Calculated properties

hcp Y, +1.5% equibiaxial strain in (0001) | PET-OMat-S (machine-learned potential) | strain energy 2.938 meV per atom | mean biaxial stress (tension positive) 0.973 GPa
zinc-blende GaAs (F-43m), uniaxial [110] strain of -1.5% | GGA-PBE | strain energy 1.891 meV per atom | uniaxial stress σ (positive in tension) -1.619 GPa
β-Li<sub>3</sub>Sb, uniaxial [111] strain of -1% | vdW-DF-cx | strain energy 0.611 meV per atom | uniaxial stress σ (positive in tension) -1.067 GPa
ringwoodite (Mg<sub>2</sub>SiO<sub>4</sub>), -0.8% equibiaxial strain in (001) | rigid-ion Morse (force field) | strain energy 1.271 meV per atom | mean biaxial stress (tension positive) -2.672 GPa
altaite (PbTe), +0.75% equibiaxial strain in (001) | GGA-PBEsol | strain energy 1.464 meV per atom | mean biaxial stress (tension positive) 0.930 GPa
O3-lithium cobaltate, +2.4% (0001) biaxial strain | PET-OMat-S (machine-learned potential) | strain energy 10.73 meV per atom | mean biaxial stress (tension positive) 8.651 GPa
Zn2SSe (P-4m2), +1.5% biaxial strain in the (001) plane | r2SCAN+D3(BJ) | strain energy 2.456 meV per atom | mean biaxial stress (tension positive) 1.286 GPa
D022 TiAl<sub>3</sub>, uniaxial [110] strain of -2% | MACE-MPA-0 (machine-learned potential) | strain energy 6.000 meV per atom | uniaxial stress σ (positive in tension) -6.378 GPa
tetragonal Zn<sub>2</sub>SeTe (P-4m2), -2.4% equibiaxial strain in (001) | MACE-MPA-0 (machine-learned potential) | strain energy 5.900 meV per atom | mean biaxial stress (tension positive) -1.493 GPa
antifluorite Na2Se (Fm-3m), +2% biaxial strain in the (001) plane | r2SCAN+D3(BJ) | strain energy 3.099 meV per atom | mean biaxial stress (tension positive) 1.074 GPa
tetragonal AlB<sub>2</sub>P<sub>2</sub>As (I-4m2), +1.5% strain along [001], no Poisson relaxation | r2SCAN+D4 | strain energy 2.690 meV per atom | uniaxial stress σ (positive in tension) 3.900 GPa
trigonal AlBPSb (P3m1), uniaxial [0001] strain of +1.6% | r2SCAN meta-GGA | strain energy 3.399 meV per atom | uniaxial stress σ (positive in tension) 3.471 GPa
hexagonal InN, +1.2% equibiaxial strain in (0001) | TPSS | strain energy 2.822 meV per atom | mean biaxial stress (tension positive) 2.665 GPa
rhombohedral ScInN<sub>2</sub> (R-3m), +3.6% shear, axes [0001] and [1-100] | GGA-PBE | strain energy 3.767 meV per atom | shear stress component 2.714 GPa
w-BN (P6<sub>3</sub>mc), +4.5% shear, axes [1-100] and [0001] | GFN1-xTB (tight binding) | strain energy 11.51 meV per atom | shear stress component 13.85 GPa
zinc-blende BeSe (F-43m), -1.5% uniaxial strain along [111] | GGA-PBEsol | strain energy 1.950 meV per atom | uniaxial stress σ (positive in tension) -2.400 GPa
tetragonal Zn<sub>2</sub>STe (P-4m2), +3% equibiaxial strain in (001) | PBEsol+D3(BJ)+U | strain energy 9.219 meV per atom | mean biaxial stress (tension positive) 2.180 GPa
OsAl2 (I4/mmm), +1% biaxial strain in the (110) plane, other dimensions held | SevenNet-l3i5 (machine-learned potential) | strain energy 3.446 meV per atom | mean biaxial stress (tension positive) 3.826 GPa
tetragonal B<sub>2</sub>NAs (P-4m2), ε<sub>biax</sub> = +2% in the (001) plane, all other strains zero | r2SCAN meta-GGA | strain energy 10.99 meV per atom | mean biaxial stress (tension positive) 9.114 GPa
cubic AuIn<sub>2</sub> (Fm-3m), -1% equibiaxial strain in (001) | CHGNet 0.3.0 (machine-learned potential) | strain energy 0.444 meV per atom | mean biaxial stress (tension positive) -0.235 GPa
rock-salt CaS (Fm-3m), +2.4% biaxial strain in the (001) plane | PBE+D3(BJ) | strain energy 11.02 meV per atom | mean biaxial stress (tension positive) 3.264 GPa
CuAu-ordered InGaP<sub>2</sub> (P-4m2), -2% equibiaxial strain in (001) | MACE-MPA-0 (machine-learned potential) | strain energy 6.365 meV per atom | mean biaxial stress (tension positive) -2.161 GPa
InTe (Fm-3m), -2% biaxial strain in the (111) plane | vdW-DF-C09 (remark: doubtful) | strain energy 4.668 meV per atom
trigonal SiC (P3m1), uniaxial [1-100] strain of -2% | GFN1-xTB (tight binding) | strain energy 4.894 meV per atom | uniaxial stress σ (positive in tension) -6.789 GPa
NaTlO2 (R-3m), -1% biaxial strain in the (0001) plane | PET-MAD-S 1.6 (machine-learned potential) | strain energy 1.879 meV per atom | mean biaxial stress (tension positive) -2.282 GPa
hexagonal ScAuGe (P6<sub>3</sub>mc), ε<sub>biax</sub> = +1% in the (0001) plane, all other strains zero | GGA-PBE | strain energy 3.096 meV per atom | mean biaxial stress (tension positive) 2.674 GPa
O1-LiTiS<sub>2</sub>, -0.8% equibiaxial strain in (11-20) | PET-MAD-S 1.6 (machine-learned potential) | strain energy 0.979 meV per atom | mean biaxial stress (tension positive) -1.235 GPa
trigonal LaAl<sub>2</sub>Ge<sub>2</sub> (P-3m1), +2% strain along [0001], no Poisson relaxation | MACE-MPA-0 (machine-learned potential) | strain energy 2.549 meV per atom | uniaxial stress σ (positive in tension) 1.707 GPa
cubic CeO<sub>2</sub>, ε<sub>biax</sub> = +2.25% in the (001) plane, all other strains zero | PET-OMat-S+D3(BJ) (machine-learned potential) | strain energy 17.73 meV per atom | mean biaxial stress (tension positive) 9.005 GPa
orthorhombic SnSi<sub>3</sub> (Fmm2), +1% equibiaxial strain in (001) | GFN1-xTB (tight binding) | strain energy 1.706 meV per atom | mean biaxial stress (tension positive) 1.080 GPa
rock-salt NaBr (Fm-3m), ε<sub>biax</sub> = +3% in the (111) plane, all other strains zero | PET-MAD-S 1.6 (machine-learned potential) | strain energy 7.402 meV per atom | mean biaxial stress (tension positive) 1.412 GPa
c-BP, -1.5% equibiaxial strain in (001) | PET-OMat-S (machine-learned potential) | strain energy 6.237 meV per atom | mean biaxial stress (tension positive) -5.736 GPa